Calculated properties

rev-vdW-DF2//r2SCAN+rVV10 gives the reaction AlCl3(THF)2* + 3 H* (on O) → Al vacancy holding 3 H + AlCl3(THF)2(g) at a top Al atom (originally bonded to 3 O) on bare α-Al2O3(0001) (1.37 nm² cell) (remark: not checked against measurements; a state may be metastable; crowded by its periodic images) a desorption energy of the etching product of 2.60 eV. HSE06-D3(BJ)//r2SCAN+rVV10 gives the reaction Mg(C2H5)2* → Mg vacancy + Mg(C2H5)2(g) at a top Mg atom (originally bonded to 5 F) on MgF<sub>2</sub>(110) surface (1.58 nm² supercell) (remark: not checked against measurements) a desorption energy of the etching product of 3.13 eV.